Formula  Method  Remark  Electron barrier [eV]  Hole barrier [eV]
Ag(111) on top of Ag2BaGeS4(100)  r²SCAN+rVV10 with HSE06 band edges  this method failed a lab check: a barrier's change between two metals on one substrate  1.05  0.577